First-principles data

formula	symmetry	system	method	remark	result
NaBiTe<sub>2</sub>	P4/mmm	-	DFT (r2SCAN)	-	mean atomic volume 31.8 Å^3/atom
BaSr2Ti3O9	P-3m1	+2% biaxial strain in the (11-20) plane, other dimensions held	rigid-ion Morse (force field)	-	elastic strain energy 11.78 meV/atom; mean in-plane stress (negative in compression) 7.291 GPa
Sr<sub>3</sub>MgPtO<sub>6</sub>	R-3c	-2.4% [1-100] uniaxial strain, lateral dimensions fixed	DFT (PBE)	-	calculated minimum direct energy gap 2.619 eV
MgI<sub>2</sub>	-	freestanding sheet	PBE+D3(BJ)	-	valence band maximum below the vacuum level 6.34 eV
CuBiO<sub>2</sub>	Immm	-0.75% (010) biaxial strain	vdW-DF-C09	doubtful	directionally averaged hole effective mass (harmonic mean) 1.355 m0
MgZnO<sub>2</sub>	Cm	(001) in-plane biaxial strain of +1.5%, no out-of-plane cell relaxation	DFT (PBEsol)	without LO-TO splitting	top zone-centre optical mode 520 cm^-1
Pd<sub>3</sub>Pt<sub>3</sub>Si<sub>2</sub>	Pmmm	-	DFT (LDA)	-	calculated energy band gap 0.00 eV
LaIr<sub>3</sub>Pb<sub>2</sub>	P6/mmm	-	optB86b-vdW	-	mean density of states in a window of roughly ±0.2 eV centred on E<sub>F</sub> 0.549 states/eV per atom
Ti<sub>2</sub>NbVS<sub>8</sub>	Pmmm	+4.5% shear, axes [010] and [100]	SevenNet-0 (machine-learned potential)	-	elastic strain energy 4.559 meV/atom; shear stress 1.658 GPa
In3GaPSb3	Pmm2	+3.6% uniaxial strain along [001], other dimensions held	DFT (PBE)	-	elastic strain energy 7.841 meV/atom; uniaxial tensile stress (negative in compression) 2.175 GPa
PdHfO<sub>3</sub>	R-3	+2% [0001] uniaxial strain	DFT (PBE)	-	mean atomic volume 13.0 Å^3/atom
PbSi<sub>2</sub>C<sub>3</sub>	P3m1	-	DFT (PBEsol)	-	lattice parameter a 3.284 Å; unit-cell edge length c 8.168 Å; calculated density 6.516 g/cm³; mean distance to the closest neighbouring atom 1.928 Å
Fe6PtAu	P4/mmm	+0.75% uniaxial strain along [110]	DFT (PBEsol)	-	lattice parameter a 3.714 Å; unit-cell edge length c 7.329 Å; calculated density 11.94 g/cm³; mean distance to the closest neighbouring atom 2.597 Å; shortest Au–neighbor distance in the first coordination shell 2.618 Å; longest Au–neighbour distance in the first coordination sphere 2.634 Å
Cu3TaSe3S	R3m	+1.5% biaxial strain in the (11-20) plane	DFT (PBEsol)	doubtful	lattice strain perpendicular to the (11-20) planes -0.924 %
In<sub>2</sub>AlN<sub>3</sub>	P-3m1	external pressure of 8 GPa	r²SCAN+rVV10	doubtful	directionally averaged hole effective mass (harmonic mean) 0.677 m0
Cs2AgBiIBr5	I4mm	at 2 GPa	DFT (PBE)	-	conduction-band effective mass 0.27 m0